Computed values

PBEsol+DMFT run on γ′-Ni3Ga finished: highest long-lived on-site d-electron moment in the paramagnetic (PM) phase = 0.164 μB, instantaneous d-shell moment (maximum over sites) = 1.011 μB, quasiparticle mass enhancement 1/Z = 1.713
PBEsol run on Fe3Co2Pt4 (#12) finished: magnetic moment = 1.49 μB per atom
SevenNet-l3i5 (machine-learned potential) run on Zr2AlFe7Au2 (#4), intermediate pair finished: pair interaction energy (negative = attractive) = -0.022 eV
r²SCAN run on Y6PdBi2 (#157), neutral V_Bi, pure-element reservoirs, 27-atom supercell finished: ΔEf = 3.60 eV
PET-OMat-S (machine-learned potential) run on LiY3 (#194) finished: mean atomic volume = 29.8 A^3/atom
r²SCAN run on ilmenite-type ZnGeO3 (R-3) finished: calculated minimum vertical band gap = 3.360 eV
v2-sregTM run on PdNiGe (#129) finished: electronic density of states near the Fermi level (within about 0.4 eV) = 0.224 states/eV per atom
OFR2 run on In2SnGeTe4 (#10), neutral Ge_In (site 2 of 2), pure-element reservoirs, 32-atom supercell (remark: doubtful: it includes the strain energy of another functional's geometry) finished: ΔEf = 0.69 eV
PBEsol run on Nb4B2SnS (#187), (11-20)-oriented surface, thickness t = 6.6 Å finished: electronic density of states near the Fermi level (within about 0.2 eV) = 0.710 states/eV per atom
r2SCAN+SOC run on RhSn2 (I4/mcm), (101) surface, 6.4 Å film finished: work function = 4.39 eV
r2SCAN+D4 run on AgAl6 (#139) finished: mean atomic volume = 15.9 A^3/atom
r²SCAN run on In8GaSn6 (#148), Mg_In (13-fold site), sublattice concentration 1/16 finished: electronic density of states near the Fermi level (within about 0.4 eV) = 0.450 states/eV per atom